C15H13Br2ClN2O3 (P-1, #2)
functional: r2SCAN+rVV10
shortest H–O bond length: 0.98 angstrom
shortest H–N bond length: 1.03 angstrom
shortest C–H bond length: 1.08 angstrom
shortest C–O bond length: 1.23 angstrom
shortest C–N bond length: 1.29 angstrom
shortest C–C bond length: 1.38 angstrom